Computed values

Formula, Space group, Theory, Spontaneous polarisation [μC/cm²], Switching barrier upper bound [meV/atom], Polar well depth upper bound [meV/atom], Ideal switching field upper bound [MV/cm], Non-polar reference's energy above the crystal [meV/atom]
magnesium zinc chromium nitride MgZn2CrN4, #31, r2SCAN, 136, 242, 242, 42.6, 242